formula & space group & method & modulus of elasticity in shear [GPa] & Young's modulus (Y) [GPa] \\
\hline
trigonal TiMn2Sr6Ge3O18 & No. 156 & r²SCAN & 130 & 318 \\